formula & system & method & remark & gallium-71 quadrupolar coupling C_Q [MHz] \\
\hline
amorphous Ga-Zn oxide (Ga:Zn = 1:1) & Ga atom (bonded to 4 O; 4.00 Å from the defect) at an O vacancy (charge 0; the missing O was bonded to 1 Ga and 3 Zn; nearest metals Zn at 1.5 Å, Ga at 1.7 Å, Zn at 1.8 Å, Zn at 2.5 Å and Ga at 3.3 Å) & HSE06 on r2SCAN geometries & such values missed their lab check; a learned potential made the glass; the sign means little, as η is near 1 & -4.1 \\